Crystal & System & Method & Remark & Binding energy relative to interstitial H 5.5 Å into amorphous InGa₃Zn₂O₈, bound positive, Fermi level at the amorphous InGa₃Zn₂O₈ valence band edge [eV] & E_b(H) referenced to H interstitial 5.5 Å inside a-InGa₃Zn₂O₈, bound > 0, E_F = midgap of a-InGa₃Zn₂O₈ [eV] \\
\hline
O-site N with added H close to the a-Al₂O₃/a-InGa₃Zn₂O₈ interface & depth in a-InGa₃Zn₂O₈ = 6.3 Å, relative to interface 1 & r2SCAN meta-GGA & one site in one model; includes a wider rearrangement of the stack; an unsure charge correction; the passivant doesn't stay bonded at the defect; not checked against measurements & -0.33 & -0.10 \\